crystal & case & functional & remark & net number of Rh atoms deposited per unit area per cycle at 100 °C [atoms/nm²] \\
\hline
thermal atomic layer deposition of rhodium on Rh(111) by sequential exposure to Rh(EtCp)(CO)2, O2 and NH3 & doses: 10 Pa for 2 s then 100 Pa for 10 s then 100 Pa for 10 s, with 5 s purges & a mean-field microkinetic model on r2SCAN+rVV10//rev-vdW-DF2 (worse than guessing on published processes) & this model missed its lab check; the model has no sink for the precursor's carbon, so any that stays limits growth; the slab's lower magnetic state isn't used; no growth of Rh, with solid C favoured; that may be false, as this functional puts deposition too far uphill & 0.00 \\